First-principles data

Formula & Symmetry & Case & Method & Remark & Result \\
\hline
non-crystalline Ga-Zn oxide of metal composition Ga:Zn = 2:1 & - & O atom (bonded to 1 Ga and 3 Zn; 3.96 Å from the defect) at interstitial H (charge -1; as a hydroxyl; nearest metals Zn at 2.3 Å, Ga at 2.4 Å, Ga at 2.5 Å, Ga at 2.7 Å and Ga at 2.8 Å) & LAK on r²SCAN geometries & such values missed their lab check; a learned potential made the glass; metals trap two of the electrons; includes a lasting rearrangement of the glass & ¹⁷O C_Q -2.53 MHz \\
Ru(0001) with no preadsorbed species & - & band of the bend of CH bonded to two C and Ru (mixed with the bend of NH bonded to C and Ru; C-C stretch of CH bonded to two C and Ru; the 4th highest in wavenumber of 7 such; 3 modes per cell) at the reacting site after the step aniline → NHPh* + H* (aniline dissociates at a bond to H), 1.0 nm² per periodic cell & rev-vdW-DF2 & not checked against measurements; the product may have lower forms & IIR per cell (E ⊥ surface) 0.8 km/mol \\
reaction cyclo[CH2CH2CH2CHCHCH]* → chd* + H* on Si/Ti-terminated Ti5Si3(0001) & - & chd: 1,3-cyclohexadiene & harmonic transition-state theory on r²SCAN+rVV10//rev-vdW-DF2 & the same calculation in rev-vdW-DF2 missed its lab check on barriers; run without spin, with rev-vdW-DF2's change with spin added; the program warned about an electronic state & log10 of the rate constant of the forward reaction in s⁻¹ at 200 °C 6.8; log10 of the rate constant of the forward reaction in s⁻¹ at 300 °C 7.8; log10 of the rate constant of the forward reaction in s⁻¹ at 400 °C 8.5; log10 of the site-normalized backward rate constant in s⁻¹ at unit coverages, 300 °C -2.3 \\
GaN (P63mc) with Sn on 2.78% of the N sites (1.2×10²¹ cm⁻³) & - & periodic array of neutral dopants, at the undoped r2SCAN lattice, no spin-orbit coupling & r2SCAN & not checked against measurements & theoretical mean energy of the lowest minority-spin Sn p level in the gap (above the valence band edge) 1.38 eV; theoretical bottom of the lowest minority-spin Sn p level in the gap (above the valence band edge) 1.27 eV; theoretical top of the lowest minority-spin Sn p level in the gap (above the valence band edge) 1.52 eV; filling of the lowest minority-spin Sn p level in the gap 100 %; share on Sn of the lowest minority-spin Sn p level in the gap 34 % \\
rutile tin(IV) oxide & - & Ta–Zn complex (Ta_{Sn}–Zn_{Sn}), charge +1, spin 1, about C1 symmetry, nucleus: Sn with 6 O at 2.02 to 2.21 Å, 3.69 Å from the atom with the most spin & HSE06 & the isotropic part lacks core polarization & smallest-magnitude ¹¹⁹Sn A-tensor principal component 55.9 MHz; intermediate-magnitude principal component of the tin-119 hyperfine interaction 58.5 MHz; largest-magnitude principal value of the ¹¹⁹Sn hyperfine tensor 66.5 MHz \\
amorphous In2O3 & - & O atom (bonded to 4 In; 2.76 Å from the defect) at an O vacancy holding one H (charge +1; as H on metal; the missing O was bonded to 4 In; nearest metals In at 2.0 Å, In at 2.3 Å, In at 2.4 Å, In at 2.8 Å and In at 4.0 Å) & r2SCAN & such values missed their lab check; a learned potential made the glass & ¹⁷O C_Q 4.93 MHz; quadrupolar asymmetry parameter ηQ 0.44 \\
protolytic elimination of CH3OH from Si(NH2)3(OCH3) + NH3 to form Si(NH2)4 in the gas phase & - & - & ωB97X-D3(BJ) & - & reacting Si-O bond length in reactant 1 1.65 Å; MBO of the reacting Si–O bond in reactant 1 1.14; q(Si) (Hirshfeld, reactant 1) 0.49 e; length of the reacting H–N bond in the second reactant 1.01 Å; Mayer bond order of the reacting H-N bond in the second reactant 1.00 \\
aqueous cleavage of the Si-O bond of Si(OH)3-OC2H5 (a cluster model of deposited SiO2) by water (helped by H3PO4) & - & 1 M etchant, 3 more waters treated explicitly, associative channel, distinct from the lowest-lying path found & ωB97M-V/SMD//B3LYP-D4 & this method missed its lab check & activation free energy at 25 °C (largest rise from the reactants or any earlier minimum) 74.6 kJ mol⁻¹ \\
gas-phase reaction Cr(CO)5(PF3) → Cr(CO)5 + PF3 & - & - & a collision-limit estimate on ωB97M-V//PBE0-D3(BJ) & not checked against measurements & upper limit of log10 k∞ (k∞ in s⁻¹) at 200 °C 1.2; upper limit of log10 k∞ (k∞ in s⁻¹) at 300 °C 4.4; upper limit of log10 k∞ (k∞ in s⁻¹) at 400 °C 6.5 \\
a single S adatom on monolayer 1T-HfS2 & - & - & transition-state theory on rev-vdW-DF2 with r²SCAN+rVV10's prefactor & the same calculation in r2SCAN+rVV10 missed its lab check on barriers & rate constant k_hop(25 °C) per path, easiest direction 6600 s⁻¹; rate constant k_hop(100 °C) per path, easiest direction 470000 s⁻¹; rate constant k_hop(250 °C) per path, easiest direction 6.1e+07 s⁻¹; rate constant k_hop(400 °C) per path, easiest direction 9e+08 s⁻¹ \\
o-hafnium(IV) oxide & Pca21, orthorhombic & F–Ti complex (F_{O}–Ti_{Hf}), charge +2, spin 1/2, on the O site with 3 Hf at a mean 2.10 Å, about C1 symmetry, nucleus: O with 1 Ti at 1.88 Å and 2 Hf at 2.26 to 2.51 Å, 2.23 Å from the atom with the most spin & HSE06 & the electron may be partly the host's own & ¹⁷O A-tensor eigenvalue of smallest magnitude 10.4 MHz; ¹⁷O A-tensor eigenvalue of intermediate magnitude 11.2 MHz; principal component of A(¹⁷O) with the largest absolute value -175 MHz; core-polarization contribution to the ¹⁷O isotropic hyperfine coupling constant 54.5 MHz \\
a-InGaZnO (In:Ga:Zn = 2:1:2) & - & O atom (bonded to 3 In and 1 Ga; 2.96 Å from the defect) at an O vacancy (charge 0; the missing O was bonded to 2 In and 1 Ga; nearest metals In at 1.5 Å, In at 2.0 Å, Ga at 2.1 Å, Ga at 3.2 Å and Zn at 3.4 Å) & HSE06 on r²SCAN geometries & such values missed their lab check; a learned potential made the glass & ¹⁷O C_Q 2.73 MHz \\